We ran GGA-PBE on K8Ag2Au2Bi3Sb [Cm] and found that its mean distance from Sb to its 2 nearest neighbours is 2.711 Å and its mean distance from Bi to its 2 nearest neighbours is 2.795 Å.